First-principles data

## wurtzite AlN [P63mc], Be on Al's site next to Zn on Al's site, charge +1, spin 3/2, about Cs symmetry, nucleus: N with 3 Al at 1.89 Å, with the most spin
r²SCAN on HSE06 geometries results
remark: a lower, rearranged state exists; a state with opposed spins is lower; the ground state is unsure; in a test radical the isotropic part was over 25% off the all-electron value
isotropic ¹⁴N hyperfine coupling a: 14.7 MHz
axial ¹⁴N hyperfine coupling b (A∥ = a + 2b): 11.6 MHz

## B1 N1 [F-43m], C substituting for B next to Mg substituting for B, charge -1, spin 1/2, about C1 symmetry, nucleus: N with 3 B at 1.49 to 1.50 Å, 2.09 Å from the atom with the most spin
PBEsol on HSE06 geometries results
remark: this charge is never the stable one
isotropic ¹⁴N hyperfine coupling a: 65.0 MHz
axial ¹⁴N hyperfine coupling b (A∥ = a + 2b): 8.67 MHz
quadrupole coupling eQVzz/h of ¹⁴N: -1.02 MHz
net spin on the atom (in its Voronoi cell): 0.162 electrons

## wurtzite GaN [P6_3mc], Zn substituting for Ga next to a missing Ga atom, charge -1, spin 3/2, about C1 symmetry, nucleus: N with 2 Ga at 1.90 Å and 1 Zn at 1.97 Å, with the most spin
PBEsol on HSE06 geometries results
isotropic ¹⁴N hyperfine coupling a: 8.76 MHz
axial ¹⁴N hyperfine coupling b (A∥ = a + 2b): 10.4 MHz
quadrupole coupling eQVzz/h of ¹⁴N: 3.18 MHz
net spin on the atom (in its Voronoi cell): 0.724 electrons

## β-Si3N4, C substituting for Si next to Ge substituting for Si, charge -1, spin 1/2, about C1 symmetry, nucleus: N with 2 Si at 1.63 Å, 2.45 Å from the atom with the most spin
DD-PBE0 on HSE06 geometries results
isotropic ¹⁴N hyperfine coupling a: 17.7 MHz
axial ¹⁴N hyperfine coupling b (A∥ = a + 2b): 1.42 MHz
quadrupole coupling eQVzz/h of ¹⁴N: 0.89 MHz
net spin on the atom (in its Voronoi cell): 0.034 electrons